Calculated properties

| formula | symmetry | system | functional | work function [eV] |
|---|---|---|---|---|
| (100)-oriented AuCu surface | Pmmn | 8.4 Å thick | DFT-LDA | 5.1 |